Calculated properties

When the ligand transfer O* + TaF5 → O-TaF4* + F*, which hands F to a top Si atom (originally bonded to 4 O) on amorphous SiO₂ with a free OH coverage of 1.4 per nm² (1.45 nm² supercell) is calculated with transition-state theory on HSE06-D3(BJ)//r2SCAN+rVV10 (remark: not checked against measurements; a higher saddle may lie on the way; a lower path may exist; one patch of a glass that a learned potential made; the barrier may be largely the molecule's release from another site; the site is in a strained three-membered ring; the surface is metastable, as it has a lower form), the base-10 logarithm of the forward rate per unoccupied site in s⁻¹, from the gas at 1 Torr, 250 °C is 0.5, the base-10 logarithm of the forward rate per unoccupied site in s⁻¹, from the gas at 1 Torr, 350 °C is 0.3, the base-10 logarithm of the forward rate constant in s⁻¹ at 150 °C, with the adsorbed state as the initial state is -1.8, the base-10 logarithm of the forward rate constant in s⁻¹ at 250 °C, with the adsorbed state as the initial state is 0.8 and the base-10 logarithm of the forward rate constant in s⁻¹ at 350 °C, with the adsorbed state as the initial state is 2.6.